Simulation summary

Nb<sub>3</sub>Ir<sub>2</sub>NiZnAl<sub>2</sub> [Amm2]; r2SCAN+SOC; D(E) averaged from about 0.2 eV below to about 0.2 eV above E<sub>F</sub> 0.407 states/eV per atom
MgRhSb [F-43m]; PET-OMat-S (machine-learned potential); cell volume per atom 20.4 Å³/atom